Calculated properties

| Formula | Symmetry | System | Functional | Remark | Result |
|---|---|---|---|---|---|
| L12 MnPt3 | Pm-3m | Ge substituting for Pt, 1 in 24 | PET-OMat-S (machine-learned potential) | - | substitution energy E_sub -0.38 eV |
| barium tungstate | #11 | (001) face, d_slab = 21.8 Å | SOGGA | doubtful: it includes the strain energy of another functional's geometry | E_surf 0.38 J/m2 |
| CrMoCN | P-3m1 | (11-20) surface, 4.1 Å film | HSE06 hybrid DFT | - | workfunction 4.23 eV |
| stetindite (cerium(IV) silicate) | - | (100) face, d_slab = 10.5 Å | DFT (PBEsol) | - | E_vac − E_CBM 5.73 eV |
| Cs2AuBr7 | #139 | Br_i^0, simulation box of 30 atoms | DFT-LDA | doubtful: the cell, or its vacuum, may be too small for this result | calculated widest band gap in the vicinity of the Fermi level 0.569 eV |
| CdHgZn8Se6Te4 | C2 | - | HSE06 hybrid DFT | - | average volume per atom 26.5 Å^3/atom |
| LuCoH3 | #63 | (100) face, d_slab = 5.3 Å | DFT (PBEsol) | - | workfunction 3.49 eV |
| Ti6As2O | C2/m | - | MACE-MPA-0 (machine-learned potential) | - | formation enthalpy -1.15 eV/atom |
| AuNiSb | #216 | (110) face, d_slab = 10.6 Å | HSE06 hybrid DFT | doubtful | density of states N(E) averaged over approximately EF ± 0.2 eV 0.456 states/eV per atom |
| HfRhNiZn | #119 | (100) face, d_slab = 10.1 Å | DFT (PBEsol) | - | density of states N(E) averaged over approximately EF ± 0.2 eV 0.552 states/eV per atom |
| Ca6AgGa5 | #65 | (010) face, d_slab = 23.0 Å | HSE06 hybrid DFT | - | workfunction 3.31 eV |
| BaInTeO6 | P312 | - | MS0 | doubtful: it includes the strain energy of another functional's geometry | formation enthalpy -1.71 eV/atom |
| Au5Ag6Cu | #71 | (001) face, d_slab = 18.1 Å | r2SCAN meta-GGA | - | ⟨dNN⟩ 2.814 Å; geometric slab thickness excluding atomic radii 16.26 Å; shortest interatomic distance 2.713 Å |
| Nb2Pd4InGa | #47 | Li_Pd, 1 out of 16 | r2SCAN meta-GGA | - | density of states N(E) averaged over approximately EF ± 0.4 eV 0.609 states/eV per atom |
| Pt7Ag5 | #12 | (001) face, d_slab = 20.6 Å | r2SCAN meta-GGA | - | density of states N(E) averaged over approximately EF ± 0.2 eV 0.600 states/eV per atom |
| Co2Ag | #164 | (10-10) face, d_slab = 9.1 Å | DFT (PBEsol) | - | E_surf 1.40 J/m2 |